{"formula": "hydroxylated (101) face of α-cristobalite SiO2 with 4.9 OH nm⁻² present as single silanols", "case": "band of the Si-O stretch of O bonded to Si and Zn (mixed with the Zn-O stretch of O bonded to Si and Zn; one mode per cell) at the reacting site before the step Zn-O-H* + Hf(NMe2)4 → Zn-O-Hf(NMe2)3* + HNMe2 (earlier: ZnMe2 binds at O-H and loses Me as CH4, then H2O replaces the grafted group's Me with OH, releasing CH4), 1.6 nm² cell", "xc": "PBEsol", "remark": "not checked against measurements; rough, from few k-points", "absolute IR intensity A per cell (E ∥ surface, both directions summed) [km/mol]": 160}
{"formula": "bare Al(111)", "case": "band of the symmetric Al-O stretch of O bonded to three Al (mixed with the motion of the slab's own bonds; one mode per cell) at the reacting site after the step MoO2Cl2 → MoOCl2* + O*, 1.1 nm² cell", "xc": "PBEsol", "remark": "not checked against measurements; the product may have lower forms", "IR intensity per cell with the field normal to the surface [km/mol]": 2.0}
{"formula": "Si(100)-(2×1), with one H on each dimer atom", "case": "band of the Si-H stretch of SiH bonded to three Si (the lower in wavenumber of 2 such; 3 modes per cell) at the reacting site after the step Si-H* + Hf(MeCp)2Me(OMe) → Si-Hf(MeCp)2(OMe)* + CH4, 1.2 nm² cell", "xc": "r2SCAN+rVV10", "remark": "not checked against measurements; the product may have lower forms", "IR intensity per cell with the field normal to the surface [km/mol]": 38}
{"formula": "bare Ru(0001)", "case": "band of the antisymmetric C-H stretch of CH3 bonded to N (2 modes per cell) at the reacting site after the step NMe2* → MeN=CH2* + H* (earlier: NMe2 is adsorbed alone), 1.0 nm² cell", "xc": "PBEsol", "remark": "not checked against measurements; the product may have lower forms", "IR intensity per cell with the field normal to the surface [km/mol]": 18}
{"formula": "NH2/NH-terminated β-Si3N4(0001) (6.0 NH2 nm⁻², 6.0 NH nm⁻²)", "case": "band of the symmetric C-H stretch of CH3 bonded to C (2 modes per cell) at the reacting site after the step Ru(dmbd)(CO)3 → Ru(dmbd)(CO)2* + CO (dmbd = 2,3-dimethylbutadiene), 1.5 nm² cell", "xc": "rev-vdW-DF2", "remark": "not checked against measurements; the product may have lower forms", "IR intensity per cell with the field normal to the surface [km/mol]": 13}
{"formula": "bare Ir(111)", "case": "band of the antisymmetric Ru-C stretch of CH bonded to two C and Ru (mixed with the skeletal bend at CH bonded to two C and Ru; the higher in wavenumber of 2 such; 3 modes per cell) at the reacting site after the step Ru(EtCp)2 → C14H17Ru* + H* (Ru(EtCp)2 dissociates at a C-H bond of an ethyl's CH3), 1.0 nm² cell", "xc": "PBEsol", "remark": "not checked against measurements; the product may have lower forms", "IR intensity per cell with the field normal to the surface [km/mol]": 9.8}
{"formula": "GaN(10-10) slab with a single H adsorbed on every top-layer N and a single NH2 on every top-layer Ga", "case": "band of the rock of CH3 bonded to Si (the highest in wavenumber of 3 such; 3 modes per cell) at the reacting site after the step N-H* + SiMe3(NMe2) → N-SiMe3* + HNMe2, 1.0 nm² cell", "xc": "rev-vdW-DF2", "remark": "not checked against measurements; the product may have lower forms", "IR intensity per cell with the field normal to the surface [km/mol]": 18}
{"formula": "InGaZnO4 (amorphous, surface OH: 6.9 nm⁻²)", "case": "band of the symmetric Mo-O stretch of O bonded to Mo (one mode per cell) at the reacting site before the step O-MoO2Cl* + H2O → O-MoO2(OH)* + HCl (earlier: MoO2Cl2 binds at O-H and loses Cl as HCl), 1.2 nm² cell", "xc": "PBEsol", "remark": "not checked against measurements; one small patch, and a learned potential made the glass", "IR intensity per cell with the field normal to the surface [km/mol]": 37}
{"formula": "hydroxylated α-Al2O3(0001) surface with 15.3 bridging OH groups per nm²", "case": "band of the bend of OH bonded to two Al (the highest in wavenumber of 3 such; 6 modes per cell) at the reacting site before the step O-H* + HfBr4 → O-HfBr3* + HBr, 1.4 nm² cell", "xc": "PBEsol", "remark": "not checked against measurements; rough, from few k-points", "absolute IR intensity A per cell (E ∥ surface, both directions summed) [km/mol]": 990}
{"formula": "amorphous HfO2 with 6.7 OH per nm²", "case": "band of the antisymmetric Hf-O stretch of O bonded to three Hf (mixed with the skeletal bend at Hf bonded to two Cl and four O; Hf-O stretch of O bonded to two Hf; one mode per cell) at the reacting site after the step O-H* + O-HfCl3* → (O)2HfCl2* + HCl (earlier: HfCl4 binds at O-H and loses Cl as HCl), 1.2 nm² cell", "xc": "rev-vdW-DF2", "remark": "not checked against measurements; one small patch, and a learned potential made the glass; the product may have lower forms", "IR intensity per cell with the field normal to the surface [km/mol]": 0.0}
{"formula": "bare Mo(110) surface", "case": "band of the skeletal bend at N bonded to two C and two Mo (mixed with the skeletal bend at Mo bonded to 10 Mo and N; one mode per cell) at the reacting site after the step SiH3(NiPr2) → SiH3* + NiPr2*, 1.1 nm² cell", "xc": "r2SCAN+rVV10", "remark": "not checked against measurements; the product may have lower forms", "IR intensity per cell with the field normal to the surface [km/mol]": 0.0}
{"formula": "bare Au(111) surface", "case": "band of the rock of CH3 bonded to N (mixed with the antisymmetric N-C stretch of CH3 bonded to N; the 4th highest in wavenumber of 4 such; one mode per cell) at the reacting site after the step SiMe3(NMe2) → SiMe3* + NMe2*, 1.2 nm² cell", "xc": "PBEsol", "remark": "not checked against measurements; the real surface's full reconstruction is left out; the product may have lower forms", "IR intensity per cell with the field normal to the surface [km/mol]": 0.0}
{"formula": "bare Rh(111) surface", "case": "band of the up-and-down vibration of H bonded to three Rh (2 modes per cell) at the reacting site after the step H2 → H* + H* (H2 dissociates at a bond to H), 1.0 nm² cell", "xc": "rev-vdW-DF2", "remark": "not checked against measurements; the product may have lower forms", "IR intensity per cell with the field normal to the surface [km/mol]": 0.1}
{"formula": "hydrogen-covered (100) face of Si0.5Ge0.5 (2×1 phase, one H bound to each dimer atom)", "case": "band of the bend of SiH bonded to three Ge (2 modes per cell) at the reacting site before the step Si-H* + Hf(NEtMe)4 → Si-Hf(NEtMe)3* + HNEtMe, 1.2 nm² cell", "xc": "r2SCAN+rVV10", "remark": "not checked against measurements; one random arrangement of the alloy", "IR intensity per cell with the field normal to the surface [km/mol]": 0.2}
{"formula": "bare Ge(100), with buckled dimers (p(2×2))", "case": "band of the Mo-Cl stretch of Cl bonded to Mo (one mode per cell) at the reacting site after the step MoO2Cl2 → MoO2Cl* + Cl*, 1.3 nm² cell", "xc": "PBEsol", "remark": "not checked against measurements; the product may have lower forms", "IR intensity per cell with the field normal to the surface [km/mol]": 39}
{"formula": "hydroxylated (-111) surface of monoclinic ZrO2 with 4.5 bridging OH groups per nm²", "case": "band of the O-H stretch of OH bonded to Hf and two Zr (one mode per cell) at the reacting site after the step O-H* + O-HfCl3* → (O)2HfCl2* + HCl (earlier: HfCl4 binds at O-H and loses Cl as HCl), 1.3 nm² cell", "xc": "r2SCAN+rVV10", "remark": "not checked against measurements; the product may have lower forms", "IR intensity per cell with the field normal to the surface [km/mol]": 8.1}